{"formula": "CaSnTe2", "sg": "P4/mmm", "xc": "PET-MAD-S 1.6 (machine-learned potential)", "elastic constant C44 [GPa]": 15.44, "Poisson's ratio (Hill average)": 0.253, "longitudinal speed of sound in a polycrystal [km/s]": 3.740, "transverse speed of sound in a polycrystal [km/s]": 2.151, "elastic Debye temperature [K]": 223.2}